{"formula": "LaKTe2", "sg": "R-3m, no. 166", "case": "point defect La_{i}", "xc": "r2SCAN+rVV10 with HSE06 band edges", "remark": "further charges may be stable", "N_unpaired (q = +3)": 0.00, "N_unpaired (q = +2)": 1, "N_unpaired (q = +1)": 2}
{"formula": "MnBa2Te3", "sg": "Pnma, no. 62", "case": "Ba–Mn antisite pair, charge: 0", "xc": "r2SCAN+rVV10", "remark": "ends as another defect, in which an exchanged atom lies far from the site that it was given", "ΔE for site exchange of a nearby atom pair [eV]": 2.52}
{"formula": "Chevrel-phase Mo6DyS8", "xc": "DFT (r2SCAN)", "mean atomic volume [Å³ per atom]": 18.1}
{"formula": "C-type Sc2O3", "case": "nearest-neighbor V_{Sc}–V_{O} pair", "xc": "PBE0", "remark": "the host may rearrange around v_O–v_Sc(+2)", "Eb (V_{O}^{2+} + V_{Sc}^{0} → (V_{O}-V_{Sc})^{2+}, energy released on pairing) [eV]": 1.41}
{"formula": "ZnGaInO4", "sg": "P2/m, no. 10", "case": "nearest-neighbor F_{i}–Li_{Zn} pair, ordered alloy", "xc": "hybrid DFT (HSE06)", "remark": "Li_Zn–F_i can rearrange into a lower defect", "net spin moment at charge +1 [Bohr magnetons]": 3, "net spin moment at charge -1 [Bohr magnetons]": 1, "net spin moment at charge -2 [Bohr magnetons]": 0}
{"formula": "cubic Laves phase Fe2Hf(110) slab", "case": "terminated by Fe over HfFe and, on the other side, terminated by HfFe over Fe", "xc": "DFT (r2SCAN)", "mean surface energy γ [J m⁻²]": 2.71, "half the trace of the mean surface stress tensor (tensile positive) [N/m]": 1.5}
{"formula": "Ta2Si(110) slab", "sg": "I4/mcm, no. 140", "case": "terminated by 2 Ta over Ta and, on the other side, terminated by Ta over 2 Si", "xc": "DFT (r2SCAN)", "mean surface energy γ [J m⁻²]": 3.06, "half the trace of the mean surface stress tensor (tensile positive) [N/m]": 1.4}
{"formula": "SmAuGe", "sg": "P63mc", "case": "(0001) surface, ending in half a plane of Sm over Au and, on the other side, ending in half a plane of Sm over Ge", "xc": "DFT (r2SCAN)", "mean surface energy γ [J m⁻²]": 1.37, "half the trace of the mean surface stress tensor (tensile positive) [N/m]": 0.6}
{"formula": "Ti3Zn2O8", "sg": "P4332, no. 212", "case": "point defect O_{i}", "xc": "r2SCAN with HSE06 band edges", "N_unpaired (q = +4)": 0.00, "N_unpaired (q = +3)": 1, "N_unpaired (q = +2)": 0.00, "N_unpaired (q = +1)": 1, "N_unpaired (q = 0)": 0.00, "N_unpaired (q = -2)": 0.00}
{"formula": "AgCoO2", "sg": "P63/mmc", "case": "Ni on Co's site", "xc": "hybrid DFT (HSE06)", "trap level Et − Ev (+/0) [eV]": 0.40, "trap depth Ec − Et (+/0) [eV]": 2.36, "trap level Et − Ev (0/−) [eV]": 1.38, "trap depth Ec − Et (0/−) [eV]": 1.38}
{"formula": "Ag2BaO2", "sg": "I41/amd, no. 141", "case": "point defect F_{O}", "xc": "r2SCAN with HSE06 band edges", "zero-phonon energy for hole capture at a centre of charge 0 [eV]": 2.08, "lattice relaxation energy for hole capture by the 0 charge state [eV]": 0.75, "avg. phonon energy (h⁺ capture at q = 0) [meV]": 24, "classical energy barrier for hole capture by multiphonon emission at charge 0 [eV]": 0.60, "peak emission energy Eem for hole capture at charge 0 (if radiative) [eV]": 1.34, "emission FWHM at 300 K for hole capture in charge state 0 [eV]": 0.48}
{"formula": "SnMnGeO6(100) slab", "sg": "P42nm, no. 102", "case": "terminated by 2 O over O, from the bulk band edges", "xc": "hybrid DFT (HSE06)", "IP [eV]": 8.80}
{"formula": "Sr7GeN6", "sg": "Pbcn, no. 60", "case": "point defect La_{Sr}, 8d site (0.2, 0.39, 0.12), in equilibrium with the host's decomposition products", "xc": "r2SCAN with HSE06 band edges", "E_form (EF at midgap) [eV]": -0.27}
{"formula": "Na2Si2O5(001) slab", "sg": "P21/c, no. 14", "case": "terminated by Na over NaO, from the bulk band edges", "xc": "hybrid DFT (HSE06)", "IP [eV]": 6.09}
{"formula": "SrTiO3", "case": "N migration by the interstitial mechanism, tetragonal, charge +3", "xc": "RPA+ on r2SCAN's orbitals", "remark": "this method missed its lab check", "migration energy barrier Em within the (0 0 1) plane [eV]": 0.36}
{"formula": "hexagonal BN", "case": "nearest-neighbor Mg_{B}–Mg_{B} pair", "xc": "DFT (r2SCAN)", "remark": "the host may rearrange around Mg_B–Mg_B(+1); Mg_B–Mg_B can rearrange into a lower defect", "trap level Et − Ev (+/0) [eV]": 0.61}